Simulation summary

Crystal; Symmetry; Case; Method; Remark; Result
SrPtTe; P2_13, cubic; -; DFT-r2SCAN; -; "theoretical density 8.09 g cm⁻³; E_hull (compound itself excluded from the hull) 285 meV per atom; cohesive energy of the solid 4.34 eV atom⁻¹"
Li15Hf8N16; P3m1, trigonal; -; DFT-r2SCAN; -; magnetization M 0.00 μB per atom
HfZr11Si6; Fmm2, orthorhombic; -; DFT-r2SCAN; -; average vacancy-set energy 3.36 eV
TiVC; R-3m; -; DFT-r2SCAN; -; "shear modulus G 76 GPa; tensile modulus 201 GPa"
Ba4Sr4Ca4H5F19 (31-4) surface; C2, monoclinic; -; DFT-r2SCAN; may be polar; surface formation energy 0.64 J m⁻²
InSnI3; R-3, rhombohedral; H_i center; the study of a defect (r2SCAN+rVV10, against HSE06's band edges); -; mid-gap defect formation energy in the most favourable chemical-potential limit 0.94 eV
Mg4Cd4Zn7GeSe16; I-4, tetragonal; -; HSEsol; -; magnetization M 0.00 μB per atom
SrLaV2O6; Fm-3m, cubic; -; DFT-r2SCAN; -; magnetization M 0.00 μB per atom
CsTa16C8P4S8; P-6m2, hexagonal; -; DFT-r2SCAN; -; "shear modulus G 33 GPa; tensile modulus 84 GPa"
Pd5Zn21; Fmm2, orthorhombic; -; DFT-r2SCAN; -; "shear modulus G 62 GPa; tensile modulus 159 GPa"
Pt6Cu5As; Immm; -; DFT-r2SCAN; -; K0 207 GPa
Y3Ge8 (114) surface; Immm, orthorhombic; -; DFT-r2SCAN; -; surface formation energy 0.76 J m⁻²